Computed values

| Formula | Symmetry | System | Theory | Remark | Formation energy with the Fermi level at midgap [eV] | Preferred defect charge q with the electron chemical potential at mid-gap [e] |
|---|---|---|---|---|---|---|
| As₂Se₃ | C2/m | iodine replacing selenium, Wyckoff position 4i, 3-fold coordinated by As at 2.58 Å on average, Δμi = 0 for all elements (elemental references) | r2SCAN+rVV10 with HSE06 band edges | not converged with the cell's size; not checked against measurements | 0.24 | 1 |
| Si2CN4 | Aea2 | interstitial Pd, with the pure elements as reservoirs | rev-vdW-DF2 with HSE06 band edges | a lower state may be missing; not checked against measurements | 2.39 | 0.00 |